First-principles data

According to LDA, a neutral Si interstitial in β-silicon nitride (28-atom cell, N-rich) (remark: doubtful: it includes the strain energy of another functional's geometry) has an E_f of 9.44 eV.
According to r2SCAN-L, a neutral Ga-on-Ir antisite in Y2Ir3Ga (R-3m) (24-atom cell, from the pure elements) (remark: doubtful: it includes the strain energy of another functional's geometry) has an E_f of 0.52 eV.
According to r2SCAN+SOC, a neutral Ba vacancy (4-fold site) in Ba8Pt5 (Amm2) (26-atom cell, Pt-rich) (remark: doubtful: it includes the strain energy of another functional's geometry) has an E_f of 0.42 eV.
According to HSE06, neutral H in an interstitial position in beryllium diphosphide (BeP2) (P21/c) (24-atom cell, Be-rich) has an E_f of 1.96 eV.
According to PBEsol, the neutral Zr vacancy (site 2 of 3) in Zr5S8 (R-3m) (26-atom cell, Zr-rich) has an E_f of 3.15 eV.
According to PET-OMAD-S (machine-learned potential), neutral Pd on the Mg site in ZnPdMgSr (R3m) (32-atom cell, from the pure elements) has an E_f of -0.39 eV.
At the SOGGA11 level, the neutral Mo vacancy in Mo3S3Br (R-3) (28-atom cell, from the pure elements) (remark: doubtful: it includes the strain energy of another functional's geometry) shows an E_f of 2.34 eV.
According to optB88-vdW, a neutral C interstitial in Ni6In2C (Fm-3m) (36-atom cell, from the pure elements) (remark: doubtful: it includes the strain energy of another functional's geometry) has an E_f of 1.22 eV.
According to MACE-MPA-0+D3(BJ) (machine-learned potential), a neutral S vacancy (6-fold site) in β-CsBiS2 (P21/c) (32-atom cell, from the pure elements) has an E_f of 1.81 eV.
According to PBEsol, the neutral Sb vacancy in SnCuSb (P3m1) (27-atom cell, from the pure elements) has an E_f of 1.41 eV.
At the PET-OMAD-S (machine-learned potential) level, the neutral Ge vacancy (site 2 of 5) in ordered Ge0.3125Si0.6875 (P3m1) (64-atom cell, Si-rich) shows an E_f of 2.60 eV.
At the PBEsol level, a neutral Sn interstitial in NiSn2 (Fm-3m) (24-atom cell, Sn-rich) (remark: doubtful) shows an E_f of 3.76 eV.
According to PBEsol, the neutral Br vacancy (site 1 of 4) in phosphorus pentabromide (PBr5) (Pbcm) (48-atom cell, Br-rich) has an E_f of 1.73 eV.
According to PBEsol, the neutral In vacancy (site 3 of 4) in Al3In4P5Sb2 (Cm) (42-atom cell, from the pure elements) has an E_f of 2.10 eV.
According to BLYP, neutral Sb on the Hf site (3-fold site) in Hf3C2Sb (P63/mmc) (48-atom cell, from the pure elements) (remark: doubtful: it includes the strain energy of another functional's geometry) has an E_f of 5.33 eV.
At the r2SCAN+D4 level, a neutral Cu interstitial in InGa5Al2N8 (P3m1) (48-atom cell, from the pure elements) (remark: doubtful) shows an E_f of 4.44 eV.
According to PET-MAD-S 1.6 (machine-learned potential), neutral Sc on the Ca site in ScCaSb (P4/nmm) (24-atom cell, from the pure elements) has an E_f of 0.48 eV.
According to r²SCAN, the neutral As vacancy (5-fold site) in Hf2GeAs3 (P-4m2) (24-atom cell, from the pure elements) has an E_f of 2.31 eV.
At the r²SCAN level, the neutral Rh vacancy in Ag3Rh2Mg4 (P-3m1) (36-atom cell, from the pure elements) shows an E_f of 1.09 eV.
According to r2SCAN+D4, a neutral Ga vacancy (site 4 of 5) in Ga7AlAs2Sb6 (Cm) (32-atom cell, from the pure elements) (remark: doubtful) has an E_f of 2.28 eV.
According to r²SCAN, the neutral Hf vacancy (site 1 of 2) in NbHf2SiC4 (Pmc21) (32-atom cell, from the pure elements) has an E_f of 5.23 eV.
According to HSE06+D3(BJ), neutral O in an interstitial position in PtSTe (C2/m) (36-atom cell, from the pure elements) (remark: doubtful: it includes the strain energy of another functional's geometry) has an E_f of -0.79 eV.
According to PBEsol+D3, the neutral Cl vacancy (next to 3 Cd) in a sheet of Cd2MgCl6 (27-atom cell, from the pure elements) (remark: doubtful: it includes the strain energy of another functional's geometry) has an E_f of 3.83 eV.
At the PET-OMAD-S (machine-learned potential) level, a neutral N vacancy (site 1 of 2) in Sc2Hf3NbN6 (C2/m) (36-atom cell, from the pure elements) shows an E_f of 3.72 eV.
According to HSE06, the neutral Al vacancy (5-fold site) in Al3Ga4ZnSr2 (P-4m2) (30-atom cell, from the pure elements) (remark: doubtful: it includes the strain energy of another functional's geometry) has an E_f of 1.02 eV.
At the r²SCAN level, a neutral Zn vacancy in ScZnSn (Pnma) (24-atom cell, from the pure elements) shows an E_f of 0.20 eV.
At the MS-B86bl level, a neutral Zr interstitial in Zr5AlSn2 (C2/c) (32-atom cell, from the pure elements) (remark: doubtful: it includes the strain energy of another functional's geometry) shows an E_f of 3.42 eV.
At the r²SCAN level, a neutral Ga vacancy (site 1 of 2) in ScGa3Al2N6 (P-4m2) (48-atom cell, from the pure elements) (remark: doubtful: the cell, or its vacuum, may be too small for this result) shows an E_f of 6.79 eV.
According to HSE06, the neutral Cu vacancy in BiCuBaTe3 (P-1) (36-atom cell, from the pure elements) (remark: doubtful: it includes the strain energy of another functional's geometry) has an E_f of 0.98 eV.
According to LDA, a neutral Zr interstitial in GaZr3C2 (P63/mmc) (36-atom cell, from the pure elements) (remark: doubtful: it includes the strain energy of another functional's geometry) has an E_f of -0.05 eV.
According to MACE-MPA-0 (machine-learned potential), neutral Se on the S site in La3Se2S (P-3m1) (24-atom cell, from the pure elements) has an E_f of 0.38 eV.
According to PBEsol, neutral Cd on the Po site in Cd2Cs2SPo2 (C2/m) (28-atom cell, from the pure elements) has an E_f of 2.31 eV.